Calculated properties

formula; case; functional; remark; formation energy (charge -1) [eV]
interstitial H near the interface of SiO2 on Si(001); 7.1 Å into the Si from interface 1, bonded to 2 Si at charge +1, bonded to 1 Si at charge -1, Fermi level at the VBM of Si, against H2 molecules; HISS; "one site in one model; its depth differs with its charge; not checked against measurements"; 2.83